Simulation summary

InGaZnO4 (P2/m), (Ga_Zn–V_In) defect complex, cation-ordered structure, In site coordinated by 6 O, average distance 2.19 Å, total magnetic moment 2 μB for q = 0 and 1 μB for q = -1 by HISS (remark: one charge is never the lowest (negative U); the same atoms are lower as another defect; this method missed its lab check) => transition level ε(0/-) measured from the VBM 1.35 eV, transition level ε(0/-) measured down from the CBM 2.69 eV